Calculated properties

Within PBEsol+DMFT, orthorhombic Sc₃HfCo₄ in Pmmm ((001)-plane biaxial strain: -0.75%) is found to have a maximum long-time d-shell magnetic moment in the paramagnetic phase of 0.262 μB, a largest unscreened (instantaneous) d-shell local moment of 1.422 μB and a mass enhancement m*/m of 1.497. ilmenite-type LiNbO3 in R-3 (+1.8% shear strain between [1-100] and [0001]) was studied in PBEsol+DMFT, where its maximum long-time d-shell magnetic moment in the paramagnetic phase equals 0.038 μB and its largest unscreened (instantaneous) d-shell local moment equals 1.365 μB. Within PBEsol+DMFT, orthorhombic Ni₃Co₂ in Cmmm is found to have a maximum long-time d-shell magnetic moment in the paramagnetic phase of 0.960 μB, a largest unscreened (instantaneous) d-shell local moment of 1.656 μB and a mass enhancement m*/m of 2.387. Within PBEsol+DMFT, tetragonal InMn₂Rh₃ in P4/mmm is found to have a maximum long-time d-shell magnetic moment in the paramagnetic phase of 3.923 μB and a largest unscreened (instantaneous) d-shell local moment of 4.034 μB. rhombohedral Ru₃AlCo₃ in R3m was studied in PBEsol+DMFT (remark: not the ground state), where its maximum long-time d-shell magnetic moment in the paramagnetic phase equals 0.778 μB, its largest unscreened (instantaneous) d-shell local moment equals 1.651 μB and its mass enhancement m*/m equals 1.810. Within PBEsol+DMFT, trigonal Hf₄VSSe₉ in P3m1 (lattice parameters set to Hf₄ZrSSe₉ values) is found to have a maximum long-time d-shell magnetic moment in the paramagnetic phase of 1.343 μB, a largest unscreened (instantaneous) d-shell local moment of 2.081 μB and a mass enhancement m*/m of 2.338. Within PBEsol+DMFT, tetragonal Nb₂Ru₃ in I4/mmm is found to have a maximum long-time d-shell magnetic moment in the paramagnetic phase of 0.152 μB, a largest unscreened (instantaneous) d-shell local moment of 1.692 μB and a mass enhancement m*/m of 1.199. Within PBEsol+DMFT, monoclinic Mg₂Fe₂Ge₂N in C2/m ((010)-plane biaxial strain: +1.5%) is found to have a maximum long-time d-shell magnetic moment in the paramagnetic phase of 0.376 μB, a largest unscreened (instantaneous) d-shell local moment of 1.815 μB and a mass enhancement m*/m of 1.426. Within PBEsol+DMFT, trigonal BaIrRhO₆ in P312 (at p = 4 GPa) is found to have a maximum long-time d-shell magnetic moment in the paramagnetic phase of 0.000 μB, a largest unscreened (instantaneous) d-shell local moment of 1.280 μB and a mass enhancement m*/m of 1.014. tetragonal Mn₅Ga₂Si in I4/mmm was studied in PBEsol+DMFT, where its maximum long-time d-shell magnetic moment in the paramagnetic phase equals 1.974 μB and its largest unscreened (instantaneous) d-shell local moment equals 2.640 μB. Co6PtPd in P4/mmm (+2.4% uniaxial strain along [110]) was studied in PBEsol+DMFT, where its maximum long-time d-shell magnetic moment in the paramagnetic phase equals 1.238 μB, its largest unscreened (instantaneous) d-shell local moment equals 1.762 μB and its mass enhancement m*/m equals 2.914. monoclinic C₁₂H₂₀CoN₂O₁₂ in C2/m (at p = 1.5 GPa) was studied in PBEsol+DMFT, where its maximum long-time d-shell magnetic moment in the paramagnetic phase equals 2.866 μB and its largest unscreened (instantaneous) d-shell local moment equals 2.889 μB. tetragonal Ta₂FeIr₂NiZn₂ in P4̄m2 was studied in PBEsol+DMFT, where its maximum long-time d-shell magnetic moment in the paramagnetic phase equals 0.464 μB, its largest unscreened (instantaneous) d-shell local moment equals 1.768 μB and its mass enhancement m*/m equals 1.312. Within PBEsol+DMFT, Ni2AuAgSb4 in P2/m is found to have a maximum long-time d-shell magnetic moment in the paramagnetic phase of 0.049 μB, a largest unscreened (instantaneous) d-shell local moment of 0.960 μB and a mass enhancement m*/m of 1.101. Within PBEsol+DMFT, orthorhombic YFeCo in Imma is found to have a maximum long-time d-shell magnetic moment in the paramagnetic phase of 1.734 μB, a largest unscreened (instantaneous) d-shell local moment of 2.325 μB and a mass enhancement m*/m of 3.134. Within PBEsol+DMFT, rhombohedral CrHfF₆ in R3̄ is found to have a maximum long-time d-shell magnetic moment in the paramagnetic phase of 3.917 μB and a largest unscreened (instantaneous) d-shell local moment of 3.941 μB.